Computed values

At the DFT-LDA level, vanadium dioxide (VO$_2$) (Fm$\bar{3}$m) (P = 6 GPa) shows a total magnetic moment per atom of 0.33 μ_B/atom.

At the GGA-PBEsol level, ordered Sr$_{0.5}$Ca$_{0.5}$WS$_3$ (P4/mmm) shows a V/N of 20.7 Å³ per atom.

At the r²SCAN level, AlCuPt (P3m1) (using the NiCuAl cell parameters) shows a density of states N(E) averaged over approximately E$_F$ ± 0.2 eV of 0.422 states/eV per atom and a mean carrier speed at the Fermi energy of 7.676 10⁵ m/s.

At the GGA-PBEsol level, CuFeLa$_4$O$_8$ (Cmmm) ((010) plane strained biaxially by +0.8%) shows a longest center-to-vertex distance in the Fe coordination polyhedron of 1.890 angstrom and a strain component in the direction normal to (010) of -0.576 %.

According to GGA-PBE, Cs2PbCdBr6 (P4/mmm) (at 1.5 GPa) has a V/N of 37.1 Å³ per atom.

According to GGA-PBEsol, LaSc3O6 (P3m1) (on the lattice of LaY3O6) has an average nearest-neighbor distance ⟨d$_{NN}$⟩ of 2.188 angstrom and an avg. 1NN shell distance (Sc site) of 2.212 angstrom.

At the PW91 level, MnHfSr$_2$O$_6$ (P4/mmm) (remark: not the ground state) shows a largest on-site spin moment of 2.732 μB.

At the LDA (VWN) level, BN (Fmm2) (+2.4% uniaxial strain along [100]) (remark: doubtful: it includes the strain energy of another functional's geometry) shows an E$_{strain}$ of 22.59 meV atom⁻¹.